Computed values

r²SCAN+rVV10 run on Au3Pd2Y3 (space group P-62m, No. 189) finished: B0 = 104 GPa
DFT-r2SCAN run on Ag2Cs2Pd (space group Immm, No. 71) finished: electron-phonon resistivity at 300 K = 37.4 μΩ cm